{"compound": "CaAgCu2F8", "space_group": "I-4", "method": "r2SCAN", "electron mass (in the ab plane) [m_e]": 2.6}
{"compound": "hafnium niobium nitride (Hf₃NbN)", "space_group": "Pm-3m, no. 221", "method": "r2SCAN", "interband ε2 (0.5 eV)": 16, "interband ε2 (0.75 eV)": 30, "interband ε2 (1 eV)": 34, "interband ε2 (1.25 eV)": 34, "interband ε2 (1.5 eV)": 29, "interband ε2 (2 eV)": 19}
{"compound": "intermetallic BaMg₄Sn₈", "space_group": "I4/mmm, no. 139", "method": "r2SCAN", "calculated band gap with spin-orbit coupling [eV]": 0.00}
{"compound": "HgCdTe2", "space_group": "Pnma", "method": "r²SCAN+rVV10", "mean Bader charge (Hg) [e]": 0.19, "mean Bader charge (Cd) [e]": 0.60, "mean Bader charge (Te) [e]": -0.39}
{"compound": "TmRu4B4", "space_group": "I41/acd", "method": "r2SCAN", "quadrupole coupling size (B) [MHz]": 0.426, "highest NQR line (B) [MHz]": 0.237}
{"compound": "Ge₃SeS₂", "space_group": "P2₁/m, no. 11", "method": "r²SCAN+rVV10", "hole mass (at 9° from the normal to the bc plane) [m_e]": 0.40, "hole mass (along b) [m_e]": 0.92, "hole mass (at 9° from c) [m_e]": 2.2}
{"compound": "In2AmTe4", "space_group": "Cccm", "method": "r²SCAN+rVV10", "magnetic moment [μB per atom]": 0.00}
{"compound": "Na4InSbO6", "space_group": "C2", "method": "r2SCAN", "electrons per atom (filled shells, In 5s)": 0.6, "band centre from the valence band top (filled shells, In 5s) [eV]": -4.19, "electrons per atom (filled shells, In 5p)": 0.8, "band centre from the valence band top (filled shells, In 5p) [eV]": -2.51, "electrons per atom (filled shells, Sb 5s)": 0.7, "band centre from the valence band top (filled shells, Sb 5s) [eV]": -6.97}
{"compound": "Ta₃O₇F", "space_group": "Cmmm, no. 65", "method": "r²SCAN + SOC", "r2SCAN gap with the coupling [eV]": 2.51}
{"compound": "intermetallic Hf₃RhCu₂Al₃", "space_group": "P-62m, no. 189", "method": "r2SCAN", "interband ε2 (0.5 eV)": 40, "interband ε2 (0.75 eV)": 32, "interband ε2 (1 eV)": 29, "interband ε2 (1.25 eV)": 30, "interband ε2 (1.5 eV)": 23, "interband ε2 (2 eV)": 19}
{"compound": "scandium rhodium boride (ScRh₂B₃)", "space_group": "Cmcm, no. 63", "method": "r2SCAN", "states at the Fermi level [per eV per atom]": 0.27}
{"compound": "intermetallic Pd₃Au₂Bi", "space_group": "Cmmm, no. 65", "method": "r2SCAN", "plasma frequency [eV]": 4.48, "rms Fermi velocity [×10⁵ m/s]": 5.87, "resistivity times mean free path [×10⁻¹⁶ Ω m²]": 15.6, "lowest plasma frequency [eV]": 3.66, "highest plasma frequency [eV]": 5.43, "resistivity times mean free path along best axis [×10⁻¹⁶ Ω m²]": 11.2}
{"compound": "bismuth ruthenium oxide (BiRuO₅)", "space_group": "P1, no. 1", "method": "r²SCAN+rVV10", "mean Bader charge (Bi) [e]": 2.15, "mean Bader charge (Ru) [e]": 2.26, "mean Bader charge (O) [e]": -0.88}
{"compound": "C₁₅H₁₂N₄O₄S", "space_group": "P-1, no. 2", "method": "r²SCAN+rVV10", "hole mass (at 25° from the normal to the bc plane) [m_e]": 21, "hole mass (at 7° from [1−10]) [m_e]": 40}
{"compound": "calcium iridium arsenide (Ca₄Ir₇As₆)", "space_group": "Im-3m, no. 229", "method": "r2SCAN", "nearest neighbours (Ir–As) [Å]": 2.56, "nearest neighbours (Ca–Ir) [Å]": 2.95}
{"compound": "hafnium iron aluminum germanide (Hf₃FeAl₃Ge₂)", "space_group": "P-62m, no. 189", "method": "r2SCAN", "formation energy [eV per atom]": -0.53}